DFT results

α-cristobalite SiO2(101) with 4.9 single silanols per nm², reaction O-Hf(MeCp)2(OMe)* + NH3 → O-Hf(MeCp)2(NH2)* + MeOH (co-reactant's ligand exchange; following O-H* + Hf(MeCp)2Me(OMe) → O-Hf(MeCp)2(OMe)* + CH4; the grafted Hf is bonded to one O of the surface), 1.63 nm² cell / r2SCAN+rVV10 / zero-point correction to the activation barrier (from the adsorbed state) -0.01 eV / zero-point correction to the transition-state energy (relative to the separated reactants) 0.10 eV / zero-point correction to the adsorption energy before reaction 0.11 eV / zero-point correction to the reaction energy (from the separated reactants to the separated products) -0.01 eV
H-terminated Si(110) (one H per surface Si atom), etch step (*Si)(*SiH)SiF2 + HF(g) + NH3(g) → (*SiH)SiF3 + *SiH + NH3(g) (HF breaking the Si-Si back bond, with NH3 as the proton's relay; once the site has reacted with 1 HF), 1.25 nm² slab model / r2SCAN+rVV10 / zero-point correction to the activation barrier (from an intermediate) -0.01 eV / zero-point correction to the transition-state energy (relative to the separated reactants) 0.24 eV / zero-point correction to the co-adsorption energy of both molecules before reaction 0.16 eV / zero-point correction to the reaction energy (from the separated reactants to the separated products) 0.04 eV
clean Si(001) 2×1, reaction Si3H8(g) → SiH(SiH3)2* + H* (dissociative adsorption; SiH(SiH3)2 goes to the Ge atom and H to the Si atom) at the two atoms of one dimer (bare Si and bare Ge), lateral cell area of 2.36 nm² / r2SCAN+rVV10 / zero-point correction to the activation barrier (from the adsorbed state) -0.01 eV / zero-point correction to the transition-state energy (relative to the separated reactants) -0.01 eV / zero-point correction to the adsorption energy before reaction 0.00 eV / zero-point correction to the reaction energy (from the separated reactants to the product) 0.02 eV
clean Ge(001) 2×1, reaction SiH3CH3(g) → SiH2CH3* + H* (dissociative adsorption) at neighbouring atoms of two dimers in one row (bare Ge and bare Ge), lateral cell area of 2.56 nm² / r2SCAN+rVV10 / zero-point correction to the activation barrier (from the adsorbed state) -0.06 eV / zero-point correction to the transition-state energy (relative to the separated reactants) -0.05 eV / zero-point correction to the adsorption energy before reaction 0.01 eV / zero-point correction to the reaction energy (from the separated reactants to the product) 0.02 eV
β-Si3N4(0001) with 6.0 NH2 and 6.0 NH per nm², reaction N-Hf(C5H5)(NMe2)2* + NH3 → N-Hf(C5H5)(NH2)(NMe2)* + HNMe2 (co-reactant's ligand exchange; following N-H* + HfCp(NMe2)3 → N-Hf(C5H5)(NMe2)2* + HNMe2; the grafted Hf is bonded to one NH of the surface), 1.50 nm² cell / r2SCAN+rVV10 / zero-point correction to the activation barrier (from the adsorbed state) -0.09 eV / zero-point correction to the transition-state energy (relative to the separated reactants) -0.02 eV / zero-point correction to the adsorption energy before reaction 0.07 eV / zero-point correction to the reaction energy (from the separated reactants to the separated products) 0.02 eV
4H-SiC(0001) with bilayer steps and an adsorbed H layer, reaction SiH2(g) + H* → SiH3* (insertion in a surface bond) at a surface C atom at a step's edge, lateral cell area of 2.62 nm² / r2SCAN+rVV10 / zero-point correction to the activation barrier (from the adsorbed state) -0.03 eV
chlorinated α-Al$_{2}$O$_{3}$(0001) (terminal Cl: 5.1 nm⁻², bridging OH: 5.1 nm⁻²), etch step *AlCl + HCl(g) → *AlCl-Cl + H (on 1 Cl) (HCl splitting its H-Cl bond), 1.37 nm² slab model / r2SCAN+rVV10 / zero-point correction to the activation barrier (from the adsorbed state) -0.06 eV / zero-point correction to the transition-state energy (relative to the separated reactants) -0.02 eV / zero-point correction to the adsorption energy before reaction 0.04 eV
otherwise clean GaN(11-20), reaction NH3(g) + H* → NH2* + H2(g) (exchange with a surface group; the molecule's H atom bonds to the surface group's H atom, and the rest of the molecule stays on the surface) at a surface Ga atom, 1.14 nm² cell / r2SCAN+rVV10 (remark: the saddle covers only a later part of the step) / zero-point correction to the activation barrier (from the adsorbed state) -0.19 eV / zero-point correction to the transition-state energy (relative to the separated reactants) -0.05 eV